DFT results

Sb incorporated on the Ag sublattice (6-fold site) in Ag₅Se₄ [I4/m] (1 in 15) was studied in PET-OMat-S (machine-learned potential), where its substitution energy equals -0.52 eV. Al incorporated on the Pb sublattice (site 4 of 4) in Pb₇STe₆ [P-1] (1 in 14) was studied in MACE-MPA-0 (machine-learned potential), where its substitution energy equals -0.03 eV.